Simulation summary

Zr2TiGa2 (P4/mbm), (100) surface, 10.5 Å film / r2SCAN+D3(BJ)-ATM / surface energy 2.39 J/m2
Ti3Pd7 (C2/m), (100) surface, 6.9 Å film / r2SCAN meta-GGA / mean distance to the nearest neighbour 2.576 Å / distance between the film's outermost nuclei 5.239 Å / shortest distance between two atoms 2.501 Å
(0001)-oriented Au2 Pt7 surface (P3̄1m, no. 162), film thickness 6.9 Å / PET-MAD-S 1.6 (machine-learned potential) / surface energy 1.58 J/m2
La3AuGa3Ge2 (P31m), Hg substituting for Au, 1 in 6 / DFT (PBEsol) / substitution energy 0.84 eV
(100)-oriented Rh2 Y1 Zn4 surface (P4₂/mnm, no. 136), film thickness 7.4 Å / r2SCAN+SOC / work function 4.00 eV
As1 B5 P2 Sb2 (Imm2, no. 44) / PET-OMAD-S+D3(BJ) (machine-learned potential) / bulk modulus 137 GPa
C1 O1 Rb1 (Fmmm, no. 69) / r2SCAN meta-GGA / computed band gap 2.79 eV
Bi5 S3 Sb1 Te6 (Cm, no. 8), sheet, 1-layer / DFT-LDA / hole mass (harmonic mean over directions) 0.312 m_e
Nb3Te2 (I4/mmm), neutral Nb vacancy (9-fold site), 25-atom cell, Te-rich / vdW-DF-cx (remark: doubtful: it includes the strain energy of another functional's geometry) / defect formation energy 1.73 eV
(110)-oriented Ag4 Co1 Sc5 surface (P4/mmm, no. 123), film thickness 9.2 Å / r2SCAN+rVV10 / density of states within about 0.2 eV of the Fermi level 0.846 states/eV per atom / spin polarisation near the Fermi level -3.29 % / largest spin moment on one atom 1.408 μB
Cu2 Ge1 S2 Se1 Te1 Zn1 (P1, no. 1) / HSE06 hybrid DFT / mean distance from Se to its 4 nearest neighbours 2.457 Å
Co3Pd2Ni3 (P3m1) / EAM (force field) / shear modulus (Hill average) 55.12 GPa / Young's modulus (Hill average) 148.2 GPa / elastic constant C11 246.6 GPa / elastic constant C12 140.5 GPa / elastic constant C13 100.2 GPa / elastic constant C33 254.3 GPa
(112̄0)-oriented Ba1 Ge1 O6 Os1 surface (P312, no. 149), film thickness 10.3 Å / HSE06 hybrid DFT / computed smallest direct gap 2.001 eV
(101̄0)-oriented Nb1 Pd1 Si1 surface (P6̄2m, no. 189), film thickness 14.8 Å / r2SCAN+rVV10 / density of states within about 0.2 eV of the Fermi level 0.639 states/eV per atom
P1 Yb1 (Fm3̄m, no. 225), neutral Pᵢ, supercell of 32 atoms, under ytterbium-rich conditions / PET-OMat-S (machine-learned potential) / defect formation energy 5.97 eV
ordered Ca₂NBr₀.₅I₀.₅ (R3̄m, no. 166) / DFT (PBEsol) / computed band gap 2.19 eV